First-principles data

When In2Ti2Mg (space group P4/mbm) is calculated with r²SCAN, the magnitude of the Ti quadrupole coupling constant is 28.3 MHz, the highest nuclear quadrupole resonance frequency of titanium is 5.91 MHz, the EFG Vzz (In) is 3.92 ×10²¹ V/m², the asymmetry parameter of the electric field gradient at In is 0.05, the magnitude of the In quadrupole coupling constant is 73.2 MHz and the highest nuclear quadrupole resonance frequency of indium is 12.2 MHz.
We ran r²SCAN on CoMn3Ta2 (space group R-3m) and found that its magnitude of the Mn quadrupole coupling constant is 25.1 MHz, its highest nuclear quadrupole resonance frequency of manganese is 7.51 MHz, its EFG Vzz (Co) is -5.15 ×10²¹ V/m², its asymmetry parameter of the electric field gradient at Co is 0.00, its magnitude of the Co quadrupole coupling constant is 52.3 MHz and its highest nuclear quadrupole resonance frequency of cobalt is 11.2 MHz.
We ran r2SCAN+U on PaNiCa2O6 (space group C2/m) and found that its magnitude of the Ni quadrupole coupling constant is 0.857 MHz and its highest nuclear quadrupole resonance frequency of nickel is 0.449 MHz.
We ran r2SCAN+U on kieserite-type CoSeO4·H2O and found that its magnitude of the H quadrupole coupling constant is 0.219 MHz, its highest nuclear quadrupole resonance frequency of hydrogen is 0.169 MHz, its EFG Vzz (Se) is -2.51 ×10²¹ V/m² and its asymmetry parameter of the electric field gradient at Se is 0.88.
We ran r2SCAN+U on pyrochlore Ni2Hg2OF6 and found that its magnitude of the O quadrupole coupling constant is 0.0037 MHz, its highest nuclear quadrupole resonance frequency of oxygen is 0.0011 MHz, its EFG Vzz (F) is 5.37 ×10²¹ V/m² and its asymmetry parameter of the electric field gradient at F is 0.67.
We ran r2SCAN+rVV10 on BiHSe2O6 (space group Cc) and found that its magnitude of the H quadrupole coupling constant is 0.193 MHz and its highest nuclear quadrupole resonance frequency of hydrogen is 0.152 MHz.
When SnZn2Hf (space group P4/mmm) is calculated with r²SCAN, the magnitude of the Zn quadrupole coupling constant is 14.9 MHz, the highest nuclear quadrupole resonance frequency of zinc is 4.18 MHz, the EFG Vzz (Sn) is 19.0 ×10²¹ V/m² and the asymmetry parameter of the electric field gradient at Sn is 0.00.
When Ga2CuMgSr (space group Imm2) is calculated with r²SCAN, the magnitude of the Mg quadrupole coupling constant is 1.26 MHz, the highest nuclear quadrupole resonance frequency of magnesium is 0.367 MHz, the EFG Vzz (Cu) is 3.20 ×10²¹ V/m², the asymmetry parameter of the electric field gradient at Cu is 0.18, the magnitude of the Cu quadrupole coupling constant is 17.0 MHz and the highest nuclear quadrupole resonance frequency of copper is 8.56 MHz.
We ran r2SCAN+U on CuCo2(PO4)2 (space group P-1) and found that its magnitude of the Co quadrupole coupling constant is 71.9 MHz, its highest nuclear quadrupole resonance frequency of cobalt is 15.2 MHz, its EFG Vzz (P) is -1.76 ×10²¹ V/m² and its asymmetry parameter of the electric field gradient at P is 0.29.
We ran r²SCAN on Co2MnTi (space group P4/mmm) and found that its magnitude of the Mn quadrupole coupling constant is 3.97 MHz, its highest nuclear quadrupole resonance frequency of manganese is 1.19 MHz, its EFG Vzz (Co) is -3.71 ×10²¹ V/m², its asymmetry parameter of the electric field gradient at Co is 0.70, its magnitude of the Co quadrupole coupling constant is 37.6 MHz and its highest nuclear quadrupole resonance frequency of cobalt is 7.65 MHz.
We ran r²SCAN on Hf4CoGe (space group I422) and found that its magnitude of the Co quadrupole coupling constant is 1.38 MHz, its highest nuclear quadrupole resonance frequency of cobalt is 0.295 MHz, its EFG Vzz (Ge) is 6.14 ×10²¹ V/m², its asymmetry parameter of the electric field gradient at Ge is 0.01, its magnitude of the Ge quadrupole coupling constant is 29.1 MHz and its highest nuclear quadrupole resonance frequency of germanium is 4.85 MHz.
We ran r2SCAN+rVV10 on AgPdBaSb2 (space group P4/nmm) and found that its magnitude of the Pd quadrupole coupling constant is 16.3 MHz, its highest nuclear quadrupole resonance frequency of palladium is 4.89 MHz, its EFG Vzz (Ag) is -2.10 ×10²¹ V/m² and its asymmetry parameter of the electric field gradient at Ag is 0.00.
When K2Al2O7H6 (space group Aea2) is calculated with r²SCAN, the magnitude of the Al quadrupole coupling constant is 4.07 MHz and the highest nuclear quadrupole resonance frequency of aluminum is 1.17 MHz.
When MoNb2Ti4 (space group P-1) is calculated with r²SCAN, the magnitude of the Mo quadrupole coupling constant is 3.32 MHz and the highest nuclear quadrupole resonance frequency of molybdenum is 0.906 MHz.
We ran r2SCAN+U on CoMnRuO6 (space group P42nm) and found that its magnitude of the Mn quadrupole coupling constant is 29.1 MHz, its highest nuclear quadrupole resonance frequency of manganese is 8.12 MHz, its EFG Vzz (Ru) is 19.3 ×10²¹ V/m², its asymmetry parameter of the electric field gradient at Ru is 1, its magnitude of the Ru quadrupole coupling constant is 215 MHz and its highest nuclear quadrupole resonance frequency of ruthenium is 56.9 MHz.
We ran r²SCAN on UBa2Na2O2S4 (space group P-1) and found that its magnitude of the Ba quadrupole coupling constant is 43.5 MHz, its highest nuclear quadrupole resonance frequency of barium is 22.6 MHz, its EFG Vzz (U) is 23.9 ×10²¹ V/m², its asymmetry parameter of the electric field gradient at U is 0.21, its EFG Vzz (O) is 1.08 ×10²¹ V/m² and its asymmetry parameter of the electric field gradient at O is 0.83.
We ran r²SCAN on Cu6MnGe2 (space group C2/m) and found that its magnitude of the Ge quadrupole coupling constant is 40.6 MHz and its highest nuclear quadrupole resonance frequency of germanium is 6.76 MHz.
We ran r2SCAN+rVV10 on CuLaSrSe3 (space group Cmcm) and found that its magnitude of the La quadrupole coupling constant is 13.3 MHz, its highest nuclear quadrupole resonance frequency of lanthanum is 2.81 MHz, its EFG Vzz (Cu) is -1.25 ×10²¹ V/m², its asymmetry parameter of the electric field gradient at Cu is 0.48, its magnitude of the Cu quadrupole coupling constant is 6.67 MHz and its highest nuclear quadrupole resonance frequency of copper is 3.46 MHz.
We ran r2SCAN+rVV10 on InScO2Cl2 (space group Pmm2) and found that its magnitude of the In quadrupole coupling constant is 115 MHz and its highest nuclear quadrupole resonance frequency of indium is 18.6 MHz.
We ran r²SCAN on Bi2Au9Ca (space group R-3m) and found that its magnitude of the Bi quadrupole coupling constant is 52.1 MHz and its highest nuclear quadrupole resonance frequency of bismuth is 8.68 MHz.
When GaInLa2Te5 (space group Cmc2_1) is calculated with r2SCAN+rVV10, the magnitude of the Ga quadrupole coupling constant is 5.74 MHz and the highest nuclear quadrupole resonance frequency of gallium is 3.12 MHz.
When ZnPt2La (space group Pmmn) is calculated with r²SCAN, the magnitude of the Zn quadrupole coupling constant is 17.4 MHz and the highest nuclear quadrupole resonance frequency of zinc is 5.08 MHz.
We ran r2SCAN+rVV10 on InNH3F3 (space group Aem2) and found that its magnitude of the N quadrupole coupling constant is 1.89 MHz and its highest nuclear quadrupole resonance frequency of nitrogen is 1.49 MHz.
When TaVFe2 (space group P4/mmm) is calculated with r²SCAN, the magnitude of the V quadrupole coupling constant is 0.257 MHz, the highest nuclear quadrupole resonance frequency of vanadium is 0.055 MHz, the EFG Vzz (Fe) is -0.55 ×10²¹ V/m² and the asymmetry parameter of the electric field gradient at Fe is 0.00.